Simulation summary

Crystal  Symmetry  System  Method  Result
gamma-tantalum oxide nitride  -  phosphorus at an interstitial site  the study of a defect (r2SCAN, against HSE06's band edges)  ΔE_f of the defect at midgap under optimal growth conditions for its formation 0.92 eV; ΔE_f of the interstitial (E_F at mid-gap, μ of the pure element) 0.61 eV
Zn2NCl  Pna21  -  r2SCAN  formation energy -0.6 eV atom⁻¹